Calculated properties

* Sc₃Co₈Ge (#160): r2SCAN mean atomic volume 13.4 Å³/atom
* Fe₂(SeO₄)₃ (iron(III) selenate) (#148): r2SCAN+U mean atomic volume 14.3 Å³/atom